Computed values

With HSE06-D3(BJ)//r2SCAN+rVV10, we obtain for a neutral Se atom on P's site in InP(001) 2×2 surface under H coverage (one H on each dimer, 1.39 nm² cell) (remark: r2SCAN+rVV10 missed its lab check; includes a rearrangement of the surface) a segregation energy from the ninth atomic layer to the top atomic layer (a covered site) (negative if favourable) of -0.16 eV.